First-principles data

Q: What does r²SCAN give for monoclinic TlAlF$_4$ (thallium aluminum fluoride) (space group C2/c) (temp. 300 K)?
A: The median v$_g$ of heat-carrying phonons along the κ$_{max}$ direction is 2.3 km s⁻¹ and the median heat-carrier lifetime in the most thermally conductive direction is 0.76 ps.

Experiment gives TiCoSb (F-43m) a thermal conductivity of 24 W/(m K) (half-Heusler, 298 K).
Task: estimate the r²SCAN result for half-Heusler TiCoSb (space group F$\bar{4}$3m) (temp. 300 K).
Answer: phonon thermal conductivity 25 W/(m K), κ$_{lat}$ without phonon-isotope scattering 26 W/(m K), lattice thermal conductivity including grain-boundary scattering (100 nm grains) 13 W/(m K), lattice thermal diffusivity α$_L$ 11 mm²/s, volumetric specific heat at constant volume 2.26 MJ/(m³ K) and heat-capacity-weighted phonon–phonon linewidth in per cent of frequency 0.39